Crystal	Space group	System	Theory	Remark	Result
AlCu3	Pmmn	Al–vacancy pair on the Cu sublattice, in the setting with a < b	PBEsol + transition-state theory with r2SCAN vibrations	the same calculation in r2SCAN missed its lab check on diffusion in compounds; a lower path may exist	base-10 logarithm of the c-axis defect diffusivity in cm²/s at 300 °C -11.0
otherwise H-covered Si(001)-2×1 with rebonded SB steps	-	reaction CH3* + H* → CH4(g) (recombinative desorption) at the two atoms of the upper terrace's last dimer (Ge-CH3 and Ge-H), 4.73 nm² cell	r2SCAN+rVV10	not checked against measurements	overall reaction energy, products separated 1.11 eV; reaction energy to the adsorbed products, before desorption 0.95 eV; desorption energy of the gas-phase product 0.16 eV
amorphous Al3O3N	-	reaction Al-O + H2O → Al-OH + H-O of one molecule with one Al-O bond, at one 1.84 Å bond picked as typical, with the attacked Al bonded to 3 O and 1 N, and the leaving O to 3 Al at angles of 112° and 141° to the bond, in the product	r2SCAN+rVV10	a learned potential made the glass; other bonds change too; the molecule falls apart with no barrier	interatomic distance from the attacked Al center to the leaving-group O 3.06 angstrom; internuclear distance r between the attacked aluminum and the oxygen of the attacking molecule 1.85 angstrom; r(O_mol···H_transferred) 1.53 angstrom; distance between the leaving O and the transferred H 0.99 angstrom
Ru replacing Ni at a (110) twin boundary in NiSi (MnP-type)	-	segregant areal density 1.47 nm^-2	r2SCAN meta-GGA	-	minimum Ru-Si internuclear distance 2.34 angstrom; minimum Ru-Ni internuclear distance 2.66 angstrom; Q_Bader of solute Ru -0.96 e; GB expansion along the plane normal, referenced to the clean GB 0.04 angstrom
AlNi	Pm-3m	substitutional chromium impurity at the nickel site	PBEsol + defect scattering theory	not checked against measurements; the functionals differ widely	residual resistivity per atomic percent in the dilute limit 12.8 μΩ cm per at.%
SnNi4Lu	F-43m	r2SCAN-optimized geometry	r2SCAN + Boltzmann transport with a constant mean free path	this method missed its lab check; the bands' parts of the mean Hall coefficient nearly cancel, so unequal scattering could change even its sign	ordinary low-field Hall coefficient R_H at 295 K (negative for electrons) 0.335 ×10⁻¹⁰ m³/C
Si(100)-(2×1):H with one H bonded to each Si of every dimer	-	band of the skeletal bend at N bonded to two C and Hf (mixed with the skeletal bend at Hf bonded to three N and Si; the higher in wavenumber of 2 such; 2 modes per cell) at the reacting site after the step Si-H* + Hf(NEtMe)4 → Si-Hf(NEtMe)3* + HNEtMe, in-plane cell area of 1.2 nm²	GGA-PBEsol	not checked against measurements; the product may have lower forms	IR intensity per cell with the field normal to the surface 7.2 km/mol
aqueous-phase conversion of CH3COOH and Sn(OH)3(OSn(OH)3) to Sn(OH)3(OC(O)(CH3)) and Sn(OH)4	-	1 mol dm⁻³ in pure water, undissociated forms, no explicit solvent	PBE0-D3(BJ)/SMD//B3LYP-D4	checked against only a few measurements	ΔG at 25 °C 12.0 kJ mol⁻¹